Computed values

- AlZn2Sc3Mg3 (P-62m), constrained to the Mg3Y3Zn2Al lattice: SCAN calculated band gap 0.0 eV
- AcCsS2 (R-3m): TASK calculated band gap 4.3 eV
- CsKCd2SPo2 (Cm): HSE06 calculated band gap 1.7 eV
- Zn2CdSeTe2 (P2), +2.4% strain applied along the [010] axis: DD-PBE0 calculated band gap 0.6 eV